First-principles data

We ran HSEsol on Cs2TiF2Br4 (C2/m) and found that its theoretical E_gap is 2.70 eV.